First-principles data

| Compound | Symmetry | Case | Method | Remark | Result |
|---|---|---|---|---|---|
| Be3HgTeS3 | R3m | - | GGA-PBEsol | doubtful | static dielectric constant κ 11.0 |
| Tl2WCl4Br2 | C2/m | - | HSEsol | doubtful: the run may have ended in a false, metastable or unconverged electronic or spin state | calculated Eg 0.00 eV |
| Sc4HfRu(110) | P4/mmm, #123 | t_film = 9.0 Å | GGA-PBEsol | - | work function φ 3.50 eV |
| BaPd2Ga | R-3m | - | GGA-PBEsol | - | lowest Γ-point phonon frequency excluding acoustic modes (imaginary reported as negative) 56.33 1/cm |
| KNaPH | P3m1 | (11-20) surface, 12.4 Å film | TM | - | valence band maximum below the vacuum level 2.68 eV |
| VW3N4 | Pmm2 | neutral N vacancy (next to 2 V and 4 W), 32-atom cell | r²SCAN | - | mean radial displacement of the defect's first coordination shell (positive outward) -0.004 Å; largest displacement of a host atom 0.049 Å |
| Mg2Pd3Sn2(11-20) | R3m, #160 | t_film = 9.0 Å | GGA-PBEsol | - | work function φ 4.23 eV |
| IrRh5Pt4 | P4/mmm | Au substituting for Rh (site 1 of 3), 10% Au | GGA-PBEsol | - | mean density of states in a window of roughly ±0.4 eV centred on EF 1.450 states/eV per atom |